Simulation summary

Task: estimate the r²SCAN result for S transport along the (10-12)/[1-210] symmetric tilt grain boundary in hexagonal close-packed Ru (remark: this method missed its lab check).
Answer: relative stability of substitutional S (energy above the lowest-energy S state there) 0.00 eV, relative energy of the substitutional S–vacancy pair on Ru sites, referenced to the most stable S state there 0.77 eV and relative energy of the S interstitial or interstitialcy, referenced to the most stable S state there 0.63 eV

Q: What does RPBE give for lateral S diffusion within the coincidence-lattice interface of Ir(111) on Ti-terminated TiN(111) (periodic interface cell with 16:13 surface cells, 13.9° between the lattices, TiN strain 0.8% × 0.8%) (remark: the same calculation in r2SCAN missed its lab check; an idealized interface)?
A: The relative stability of substitutional S (energy above the lowest-energy S state there) is 0.20 eV, the relative energy of the substitutional S–vacancy pair on Ir sites, referenced to the most stable S state there is 0.00 eV and the relative energy of the S interstitial or interstitialcy, referenced to the most stable S state there is 0.93 eV.